[hybrid DFT (HSE06)] Cu11Sb3 (Pm), neutral Cu vacancy (site 4 of 11), 28-atom cell, Cu-rich (remark: doubtful: it includes the strain energy of another functional's geometry): E_f = 0.44 eV
[hybrid DFT (HSE06)] tetragonal La2Pt3AgSi4 (P-4m2), neutral antisite Si on the Pt sublattice (SiPt) (5-fold site), 40 atoms per supercell, pure elements as reference (remark: doubtful: it includes the strain energy of another functional's geometry): E_f = 2.13 eV
[hybrid DFT (HSE06)] YTaGe (P4/nmm), (100) surface, 8.0 Å film: electronic density of states near the Fermi level (within about 0.2 eV) = 0.439 states/eV per atom
[hybrid DFT (HSE06)] Mg2ZrSnO6 (R3), neutral Mg vacancy (site 2 of 2), 40-atom cell, from the pure elements (remark: doubtful: it includes the strain energy of another functional's geometry): E_f = 9.64 eV